Simulation summary

MnCoSi (001) surface (Pnma, no. 62), thickness t = 6.8 Å | PBEsol | work function 4.4 eV
Sc2PtZn, (110) film, about 9 Å thick | PBEsol | work function 3.7 eV
RuNiSi4 (100) surface (C2/m, no. 12), thickness t = 6.3 Å | PBE | work function 5.0 eV
InGaNSb (Cm), sheet, 1 layer | LDA (remark: doubtful) | work function 4.6 eV
GeSb2Se4 (R3m), sheet, 2 layers | LDA (remark: doubtful) | work function 4.7 eV
Bi, (11-20) film, about 12 Å thick, with In for the outermost Bi | HSE06 (remark: doubtful: this k-mesh is coarse for a metal) | work function 3.9 eV
rammelsbergite (NiAs2) (Pnnm), (100) surface, 7.0 Å film | r2SCAN | work function 4.9 eV
PdSi (001) surface (P2_13, no. 198), thickness t = 7.2 Å | r2SCAN | work function 4.6 eV
C49 HfSi2 (110) surface (Cmcm, no. 63), thickness t = 10.7 Å | PBE | work function 3.2 eV; vs experimental value: HfSi2 (Cmcm): work function 4.51 eV (298 K)
NiAg2Al5 (110) surface (Pmm2, no. 25), thickness t = 4.7 Å | PBEsol | work function 4.5 eV
GaSb (100) surface (I-4m2, no. 119), thickness t = 16.4 Å | LDA | work function 4.4 eV; vs experimental value: GaSb (F-43m): work function 4 eV (single crystal, (100) face, p-type)
InGaBi2 (001) surface (P4_2/nmc, no. 137), thickness t = 9.9 Å | PBE | work function 4.4 eV
NiSb2, film, in (100) orientation,, ~10 Å thick, outermost Sb replaced by P | PBE | work function 4.9 eV
SrInAl2Sb (11-20) surface (P3m1, no. 156), thickness t = 9.0 Å | PBEsol | work function 3.3 eV
L11 NiCu (R-3m), (11-20) surface, 7.4 Å film | PBEsol | work function 4.5 eV
In, film, in (110) orientation,, ~13 Å thick, outermost In replaced by Ag | LDA | work function 4.6 eV